The (112̄0) facet of SnGeSeTe in R3m (6.4 Å thick) was studied in DFT-PBE, where its mean nearest-neighbor separation equals 2.664 angstrom, its height difference between the highest and lowest nuclei in the film equals 4.257 angstrom and its shortest interatomic distance equals 2.562 angstrom.
Within PBE+D3(BJ), a sheet of PtSSe in P2₁/m (1-layer-thick film) is found to have a mean nearest-neighbor separation of 2.430 angstrom, a geometric thickness (center to center of the outermost atoms) of 2.667 angstrom, a cell parameter a of 3.617 angstrom and a lattice constant b of 6.271 angstrom.
The (110) facet of NbW₄ in I4/mmm (6.7 Å thick) was studied in DFT-r2SCAN, where its mean nearest-neighbor separation equals 2.690 angstrom, its height difference between the highest and lowest nuclei in the film equals 4.644 angstrom and its shortest interatomic distance equals 2.660 angstrom.
The (112̄0) facet of gallium(III) sulfide in R3̄ (12.4 Å thick) was studied in DFT-r2SCAN (remark: doubtful: the cells may differ in a second way, such as a distortion that only some of them made, so their differences needn't come from the stated change), where its mean nearest-neighbor separation equals 2.247 angstrom, its height difference between the highest and lowest nuclei in the film equals 12.81 angstrom and its shortest interatomic distance equals 2.154 angstrom.
The (100) facet of MoGeSi in Pnma (6.2 Å thick) was studied in DFT-PBEsol, where its mean nearest-neighbor separation equals 2.506 angstrom, its height difference between the highest and lowest nuclei in the film equals 5.119 angstrom and its shortest interatomic distance equals 2.461 angstrom.
The (100) facet of ZrSnTe in P4/nmm (4.1 Å thick) was studied in DFT-PBE, where its mean nearest-neighbor separation equals 2.873 angstrom, its height difference between the highest and lowest nuclei in the film equals 3.567 angstrom and its shortest interatomic distance equals 2.872 angstrom.
Within DFT-PBEsol, the (110) facet of half-Heusler LuNiSb (10.9 Å thick) is found to have a mean nearest-neighbor separation of 2.599 angstrom, a height difference between the highest and lowest nuclei in the film of 8.941 angstrom and a shortest interatomic distance of 2.504 angstrom.
Within DFT-r2SCAN, the (0001) facet of C40 tungsten disilicide (6.6 Å thick) is found to have a mean nearest-neighbor separation of 2.515 angstrom, a height difference between the highest and lowest nuclei in the film of 4.538 angstrom and a shortest interatomic distance of 2.437 angstrom.
Within DFT-PBE, the (112̄0) facet of B₂NP in R3m (7.3 Å thick) is found to have a mean nearest-neighbor separation of 1.636 angstrom, a height difference between the highest and lowest nuclei in the film of 6.631 angstrom and a shortest interatomic distance of 1.479 angstrom.
The (110) surface of YPtSb in F-43m (11.5 Å film) was studied in DFT-r2SCAN, where its mean nearest-neighbor separation equals 2.771 angstrom, its height difference between the highest and lowest nuclei in the film equals 9.580 angstrom and its shortest interatomic distance equals 2.677 angstrom.
The (010) facet of Mg₃ZnO₄ in C2/m (4.5 Å thick) was studied in DFT-PBE, where its mean nearest-neighbor separation equals 2.048 angstrom, its height difference between the highest and lowest nuclei in the film equals 2.968 angstrom and its shortest interatomic distance equals 1.990 angstrom.
Within DFT-PBE, the (110) surface of ScPdZnAl in F-43m (9.0 Å film) is found to have a mean nearest-neighbor separation of 2.674 angstrom, a height difference between the highest and lowest nuclei in the film of 7.745 angstrom and a shortest interatomic distance of 2.646 angstrom.
The (001) facet of CoNiSi₄ in C2/m (12.9 Å thick) was studied in DFT-PBEsol, where its mean nearest-neighbor separation equals 2.282 angstrom, its height difference between the highest and lowest nuclei in the film equals 11.87 angstrom and its shortest interatomic distance equals 2.241 angstrom.
Within DFT-PBE, the (001) facet of silver diphosphide in P2₁/c (7.2 Å thick) is found to have a mean nearest-neighbor separation of 2.269 angstrom, a height difference between the highest and lowest nuclei in the film of 6.052 angstrom and a shortest interatomic distance of 2.108 angstrom.
Within DFT-PBEsol, a (001) film of LiF (about 10 Å thick, with Ag for the outermost Li) is found to have a mean nearest-neighbor separation of 2.081 angstrom, a geometric thickness (center to center of the outermost atoms) of 10.46 angstrom and a substituent–host NN distance in the slab of 2.287 angstrom.
The (010) facet of Mg₂Zn₂STe₃ in Cm (4.3 Å thick) was studied in DFT-PBEsol, where its mean nearest-neighbor separation equals 2.441 angstrom, its height difference between the highest and lowest nuclei in the film equals 2.940 angstrom and its shortest interatomic distance equals 2.235 angstrom.
A sheet of In₃GaSe₄ in Cm (1-layer-thick film) was studied in PBE+D3(BJ), where its mean nearest-neighbor separation equals 2.589 angstrom, its geometric thickness (center to center of the outermost atoms) equals 5.376 angstrom, its cell parameter a equals 3.956 angstrom and its lattice constant b equals 6.868 angstrom.
Within DFT-PBE, the (112̄0) facet of wurtzite cadmium telluride (7.0 Å thick) is found to have a mean nearest-neighbor separation of 2.812 angstrom, a height difference between the highest and lowest nuclei in the film of 5.030 angstrom and a shortest interatomic distance of 2.789 angstrom.
Within DFT-PBE, the (10-10) surface of δ-AuSn in P63/mmc (7.6 Å film) is found to have a mean nearest-neighbor separation of 2.832 angstrom, a height difference between the highest and lowest nuclei in the film of 5.875 angstrom and a shortest interatomic distance of 2.825 angstrom.
Within DFT-r2SCAN, the (110) facet of CdSiBi₂ in I4̄2d (6.9 Å thick) is found to have a mean nearest-neighbor separation of 2.711 angstrom, a height difference between the highest and lowest nuclei in the film of 5.590 angstrom and a shortest interatomic distance of 2.603 angstrom.
Within DFT-PBEsol, the (110) surface of NbAs2 in C2/m (12.4 Å film) is found to have a mean nearest-neighbor separation of 2.587 angstrom, a height difference between the highest and lowest nuclei in the film of 11.51 angstrom and a shortest interatomic distance of 2.443 angstrom.
A sheet of Ge₂SSe in P2₁/m (1-layer-thick film) was studied in rVV10, where its mean nearest-neighbor separation equals 2.499 angstrom, its geometric thickness (center to center of the outermost atoms) equals 2.531 angstrom, its cell parameter a equals 3.881 angstrom and its lattice constant b equals 4.378 angstrom.
Within DFT-PBEsol, the (001) facet of Au₂AgSn in Cmcm (4.9 Å thick) is found to have a mean nearest-neighbor separation of 2.907 angstrom, a height difference between the highest and lowest nuclei in the film of 2.622 angstrom and a shortest interatomic distance of 2.894 angstrom.
The (010) facet of PdNiSi₂ in Pmc2₁ (11.9 Å thick) was studied in DFT-PBE, where its mean nearest-neighbor separation equals 2.350 angstrom, its height difference between the highest and lowest nuclei in the film equals 10.69 angstrom and its shortest interatomic distance equals 2.305 angstrom.